First-principles data

With DFT (PBEsol), we obtain for Ag$_2$SiSeTe$_2$(010) [Cmc2$_1$] (thickness t = 7.4 Å) a computed band gap of 1.0 eV.